Calculated properties

formula & space group & theory & result \\
\hline
Mo$_2$LuNaO$_8$ & I$\bar{4}$ & r²SCAN & O 2p PDOS per atom integrated over occupied states 4.8; mean energy of the filled oxygen 2p states measured from the valence band edge -2.20 eV \\
InAuZr$_4$N$_2$ & P$\bar{6}$m2 & r²SCAN & volume per atom 17 Å^3/atom \\